First-principles data

Q: What does HSE06 give for C_i in the Ru(0001)-electrode/amorphous SiO2/Ru(0001)-electrode stack with 1.1 nm⁻² of excess O (at interface 1, 1.0 Å away from the last atomic plane of the electrode, 10.5×10¹³ cm⁻²) (remark: one site in one model; run without spin; not checked against measurements)?
A: The formation energy at the electrode's Fermi level (against graphite) is -0.19 eV.

Task: estimate the LAK result for F on O's site in a stack of orthorhombic Hf0.5Zr0.5O2 between W(001) electrodes with 6.0 more O per nm² (in Hf0.5Zr0.5O2 (orthorhombic), d = 8.9 Å from the outer electrode plane at interface 2, bonded neighbors 2 Hf + 1 Zr, 7.5x10^13 cm^-2) (remark: one site in one model; not checked against measurements).
Answer: formation energy with E_F at the electrode Fermi level, relative to F2 and O2 molecules -0.17 eV

Q: What does r2SCAN give for vacant O site in a stack of non-crystalline HfO2 between TaN(001) contacts with 4.8×10¹⁴ more O atoms per cm² (interface 2, 2.0 Å from the electrode's outermost plane, site bonded to 2 Hf and 1 Ta, 8.0×10¹³ /cm²) (remark: one site in one model; the defect moves or rebonds away from this site; not checked against measurements)?
A: The defect formation energy for electrons exchanged with the electrode Fermi level, with respect to O2 molecules is 5.03 eV, the scavenging energy for moving this site's O into an existing N vacancy in the electrode (negative = favourable) is 3.12 eV and the energy to move O from this site to the nearer interface (negative if favorable) is 2.17 eV.

Q: What does HSE06 give for V_O in an amorphous-HfO2 stack between Ti3AlC(001) electrodes (3-fold Hf-coordinated site in a-HfO2, 6.1 Å from the electrode's outermost plane at interface 1, 7.2×10¹³ cm⁻²) (remark: one site in one model; includes a false magnetism of the electrode; not checked against measurements)?
A: The defect formation energy for electrons exchanged with the electrode Fermi level, with respect to O2 molecules is 6.31 eV, the ΔE_scav for O from this site to an interstitial position in the bulk-like part of the electrode (< 0 favourable) is 2.09 eV, the scavenging energy for moving this site's O into an existing C vacancy in the electrode (negative = favourable) is 0.73 eV and the energy to move O from this site to the nearer interface (negative if favorable) is 1.59 eV.

Q: What does HSE06 give for Cl_O in the Ru(0001)/a-HfO2/Ru(0001) stack (interface 1, 1.9 Å from the electrode's outermost plane, site bonded to 3 Hf and 1 Ru, 10.5×10¹³ /cm²) (remark: one site in one model; includes another atom's leaving its site; includes a wider rearrangement of the stack; run without spin; not checked against measurements)?
A: The formation energy with E_F at the electrode Fermi level, relative to Cl2 and O2 molecules is 2.52 eV.

Task: estimate the LAK result for H on the O site of o-Hf0.5Zr0.5O2 sandwiched between TiN(111) electrodes having 5.6 more O per nm² (interface 1, 1.9 Å from the electrode's outermost plane, site bonded to 2 Hf and 3 Ti, 6.3×10¹³ /cm²) (remark: one site in one model; not checked against measurements).
Answer: formation energy with E_F at the electrode Fermi level, relative to H2 and O2 molecules 5.20 eV

Task: estimate the HSE06 result for O interstitial in a TaN(001)/amorphous Al2O3/TaN(001) stack (at interface 2, 1.8 Å away from the last atomic plane of the electrode, 8.0×10¹³ cm⁻²) (remark: one site in one model; not checked against measurements).
Answer: defect formation energy for electrons exchanged with the electrode Fermi level, with respect to O2 molecules -5.32 eV

Task: estimate the LAK result for an O vacancy in a stack of monoclinic HfO2(010) sandwiched between Pt(111) electrodes (monoclinic HfO2 region, 4.1 Å away from the last atomic plane of the electrode at interface 1, bonded to 3×Hf, 9.4×10¹³ cm⁻²) (remark: one site in one model; the defect moves or rebonds away from this site; includes another atom's leaving its site; run without spin; not checked against measurements).
Answer: defect formation energy for electrons exchanged with the electrode Fermi level, with respect to O2 molecules 2.53 eV, ΔE_scav for O from this site to an interstitial position in the bulk-like part of the electrode (< 0 favourable) 3.80 eV and energy to move O from this site to the nearer interface (negative if favorable) 0.25 eV

Q: What does r2SCAN give for H replacing O in the TiN(001)/m-HfO2(010)/TiN(001) stack with 3.7 additional O per square nanometre (interface 1, 2.0 Å from the electrode's outermost plane, site bonded to 2 Hf and 1 Ti, 9.4×10¹³ /cm²) (remark: one site in one model; not checked against measurements)?
A: The formation energy with E_F at the electrode Fermi level, relative to H2 and O2 molecules is 4.63 eV.

Q: What does HSE06 give for a Mo vacancy in a stack of amorphous Al2O3 between Mo(110) electrodes with 6.2 more O per nm² (at interface 1 in the electrode's terminating plane, bound to 6 Mo + 3 O, defect density 8.9×10¹³ per cm²) (remark: one site in one model; a hybrid's energy for a metal is a doubtful reference; not checked against measurements)?
A: The formation energy at the electrode's Fermi level (against bcc Mo) is 1.37 eV.

Task: estimate the r2SCAN result for C on O's site in a stack of amorphous SiO2 between Mo(110) electrodes with 1.8 more O per nm² (1.4 Å from the electrode's outer plane at interface 1, at a site bonded to 2 Mo + 1 Si, 8.9×10¹³ per cm²) (remark: one site in one model; includes a wider rearrangement of the stack; not checked against measurements).
Answer: energy to form the defect with electrons exchanged at the electrode Fermi level and atoms with graphite and free O2 molecules 3.70 eV

Task: estimate the LAK result for an O vacancy in an W(110)–a-Al2O3–W(110) sandwich containing 6.2 surplus O atoms per nm² (3-fold Al-coordinated site in a-Al2O3, 7.5 Å from the electrode's outermost plane at interface 1, 8.8×10¹³ cm⁻²) (remark: one site in one model; includes a wider rearrangement of the stack; a lone defect's would differ; not checked against measurements).
Answer: defect formation energy for electrons exchanged with the electrode Fermi level, with respect to O2 molecules 5.85 eV, ΔE_scav for O from this site to an interstitial position in the bulk-like part of the electrode (< 0 favourable) 6.64 eV and energy to move O from this site to the nearer interface (negative if favorable) 1.55 eV

Q: What does PBEsol give for the Cl_O substitution in the TaN(001)/amorphous SiO2/TaN(001) sandwich containing 4.0 extra O per nm² (interface 1, 2.5 Å from the electrode's outermost plane, site bonded to 1 Si and 1 Ta, 8.0×10¹³ /cm²) (remark: one site in one model; not checked against measurements)?
A: The formation energy with E_F at the electrode Fermi level, relative to Cl2 and O2 molecules is 2.58 eV.

Q: What does HSE06 give for interstitial H in a stack of monoclinic HfO2(010) between Mo(110) electrodes with 5.6 more O per nm² (4.1 Å from the electrode's outer plane at interface 1, in the monoclinic HfO2, 9.4×10¹³ per cm²) (remark: one site in one model; the defect moves or rebonds away from this site; only one void was searched; not checked against measurements)?
A: The defect formation energy for electrons exchanged with the electrode Fermi level, with respect to H2 molecules is 0.99 eV.

Task: estimate the r2SCAN result for oxygen vacancy defect in an amorphous Al2O3 capacitor with top and bottom Pt(111) electrodes (3-fold Al-coordinated site in a-Al2O3, 7.5 Å from the electrode's outermost plane at interface 1, 9.9×10¹³ cm⁻²) (remark: one site in one model; includes another atom's leaving its site; includes a wider rearrangement of the stack; a lone defect's would differ; not checked against measurements).
Answer: defect formation energy for electrons exchanged with the electrode Fermi level, with respect to O2 molecules 3.44 eV, ΔE_scav for O from this site to an interstitial position in the bulk-like part of the electrode (< 0 favourable) 4.32 eV and energy to move O from this site to the nearer interface (negative if favorable) 2.45 eV

Task: estimate the HSE06 result for Al on N's site in a stack of amorphous Al2O3 between TiN(001) electrodes (1.8 Å from the electrode's outer plane at interface 1, at a site bonded to 1 Al + 5 Ti, 8.6×10¹³ per cm²) (remark: one site in one model; the defect moves or rebonds away from this site; includes a wider rearrangement of the stack; a hybrid's energy for a metal is a doubtful reference; not checked against measurements).
Answer: formation energy at the electrode's Fermi level (against fcc Al and N2 molecules) 5.75 eV

Task: estimate the LAK result for Al on Hf's site in a stack of monoclinic HfO2(010) between W(110) electrodes (3.0 Å from the electrode's outer plane at interface 1, at a site bonded to 5 O, 9.4×10¹³ per cm²) (remark: one site in one model; not checked against measurements).
Answer: ΔE_f at the electrode E_F, fcc Al and hcp Hf as chemical-potential references 0.50 eV

Task: estimate the HSE06 result for O replacing N in the TiN(001) / a-Ta2O5 / TiN(001) stack (at interface 1 in the electrode's terminating plane, bound to 1 Ta + 5 Ti, defect density 8.6×10¹³ per cm²) (remark: one site in one model; not checked against measurements).
Answer: formation energy with E_F at the electrode Fermi level, relative to O2 and N2 molecules -1.66 eV

Q: What does r2SCAN give for C on O's site in a stack of amorphous HfO2 and amorphous SiO2 between TiN(001) electrodes with 1.7 more O per nm² (2.1 Å from the electrode's outer plane at interface 1 (with the amorphous HfO2), at a site bonded to 2 Hf + 1 Ti, 8.6×10¹³ per cm²) (remark: one site in one model; includes a wider rearrangement of the stack; not checked against measurements)?
A: The energy to form the defect with electrons exchanged at the electrode Fermi level and atoms with graphite and free O2 molecules is 7.07 eV.

Q: What does r2SCAN give for N on O's site in a stack of amorphous SiO2 between W(110) electrodes with 1.8 more O per nm² (1.3 Å from the electrode's outer plane at interface 1, at a site bonded to 1 Si + 2 W, 8.8×10¹³ per cm²) (remark: one site in one model; not checked against measurements)?
A: The formation energy with E_F at the electrode Fermi level, relative to N2 and O2 molecules is 2.05 eV.

Q: What does r2SCAN give for the Cl_O substitutional defect in the TiN(001)/m-ZrO2(010)/TiN(001) heterostructure (interface 1, 2.3 Å from the electrode's outermost plane, site bonded to 1 Ti and 2 Zr, 9.2×10¹³ /cm²) (remark: one site in one model; includes another atom's leaving its site; not checked against measurements)?
A: The formation energy with E_F at the electrode Fermi level, relative to Cl2 and O2 molecules is 4.33 eV.

Q: What does r2SCAN give for an O vacancy in a stack of monoclinic HfO2(001) sandwiched between TaC(001) electrodes (interface 1, 2.1 Å from the electrode's outermost plane, site bonded to 2 Hf and 1 Ta, 7.5×10¹³ /cm²) (remark: one site in one model; includes another atom's leaving its site; not checked against measurements)?
A: The defect formation energy for electrons exchanged with the electrode Fermi level, with respect to O2 molecules is 5.14 eV, the ΔE_scav for O from this site to an interstitial position in the bulk-like part of the electrode (< 0 favourable) is 6.35 eV, the scavenging energy for moving this site's O into an existing C vacancy in the electrode (negative = favourable) is 2.31 eV and the energy to move O from this site to the nearer interface (negative if favorable) is 1.14 eV.